HSE06 hybrid DFT predicts that ordered BeSe0.5S0.5 [Pmc2_1] has a calculated energy gap of 3.86 eV.

r2SCAN meta-GGA predicts that CuZnAlS3 [C222_1] has a calculated energy gap of 1.63 eV.